Calculated properties

Compound & System & Method & Remark & Passivation reaction energy (negative if exothermic) exchanging atoms with O2 molecules (Fermi level at mid-gap of Al0.25Ga0.75N) [eV] & Passivation reaction energy (negative if exothermic) from H2O, releasing H2 (Fermi level at mid-gap of Al0.25Ga0.75N) [eV] \\
\hline
dangling bond on a Ga atom bonded to three N, with O added, near the interface of SiO2 on the polar orientations of Al0.25Ga0.75N & 0.6 Å inside Al0.25Ga0.75N from interface 1, where its (0001) metal face meets SiO2 & DFT-r2SCAN & one site in one model; the site was built around H, so may be tight; a lower structure may be missing; the passivant also bonds to other atoms; not checked against measurements & -1.59 & 0.89 \\
N vacancy with added O near the interface of Si3N4 on the polar faces of Al0.25Ga0.75N & 1.2 Å into a-Si3N4 from interface 1, where Si3N4 meets the metal-polar (0001) face of Al0.25Ga0.75N & DFT-HSE06 & one site in one model; not checked against measurements & -5.98 & -3.37 \\